First-principles data

non-crystalline In–Ga–Zn oxide with [In]:[Ga]:[Zn] = 2:1:1, O atom (bonded to 2 Ga and 2 Zn; 2.82 Å from the defect) at interstitial H (charge +1; as a hydroxyl; nearest metals Zn at 2.2 Å, Ga at 2.4 Å, Zn at 2.4 Å, In at 2.6 Å and In at 2.8 Å) / HSE06 on r2SCAN geometries (remark: such values missed their lab check; a learned potential made the glass; the sign means little, as η is near 1) / electric quadrupole coupling constant C_Q of the O-17 nucleus 2.44 MHz
amorphous In-Ga-Zn oxide (In:Ga:Zn = 1:3:6), O atom (bonded to 1 Ga and 3 Zn at 1.92 to 2.28 Å), defect-free, quenched sample 2 / r2SCAN with semicore states (remark: such values missed their lab check; a learned potential made the glass; the sign means little, as η is near 1) / electric quadrupole coupling constant C_Q of the O-17 nucleus 3.61 MHz